DFT results

mBEEF gives Gd₃GaO₆ (Cm, monoclinic) (remark: doubtful: it includes the strain energy of another functional's geometry) a Ga₂O₃–Gd₂O₃ mixing energy (C2/m endmembers as reference) of 112.0 meV atom⁻¹.